First-principles data

1. half-Heusler TiPdSn, temperature: 300, doping: 20: r2SCAN's bands with HSE06's correction to the gap (with spin-orbit coupling) computed signed energy gap E_g including SOC (negative for overlapping bands) 0.70 eV